Simulation summary

BeAl₂SiN₄ [I4̄2m, tetragonal], (111) surface / r2SCAN+rVV10 (remark: may be polar) / surface energy 3.47 J/m2
DyHCl₂ [P2₁/m, monoclinic], (101̄) surface / r2SCAN+rVV10 / surface energy 0.26 J/m2
Sc₃CoGa₅ [Amm2, orthorhombic], (140) surface / r2SCAN / surface energy 1.42 J/m2
Mn3Ru13 [Amm2], (122) surface / r2SCAN / surface energy 2.62 J/m2
MnCu4In [P63mc], (11-20) surface / r2SCAN / surface energy 1.49 J/m2
TmIrSn [P-62m], (11-21) surface / r2SCAN / surface energy 1.29 J/m2
In₃Se₂ [R3̄m, rhombohedral], (011̄8) surface / r2SCAN+rVV10 / surface energy 0.39 J/m2
cesium hydrogen sulfide [I4/m, tetragonal], (101) surface / r2SCAN / surface energy 0.17 J/m2
C1b MnPtSn, (331) surface / r2SCAN / surface energy 1.18 J/m2
copper aluminium ditelluride [I4̄2d, tetragonal], (101) surface / r2SCAN+rVV10 / surface energy 0.56 J/m2
DyTiSbO₆ [Pna2₁, orthorhombic], (001) surface / r2SCAN / surface energy 1.44 J/m2
YNb₂Al₄ [I4/mmm, tetragonal], (112) surface / r2SCAN / surface energy 1.80 J/m2
PtTe₅ [P3̄m1, trigonal], (011̄3) surface / r2SCAN / surface energy 0.22 J/m2
ScHfSbO₆ [P312, trigonal], (21̄1̄2) surface / r2SCAN / surface energy 1.20 J/m2
LuFe4B [P6/mmm], (0001) surface / r2SCAN / surface energy 2.49 J/m2
vaterite-type erbium borate [C2/c, monoclinic], (311̄) surface / r2SCAN+rVV10 / surface energy 1.18 J/m2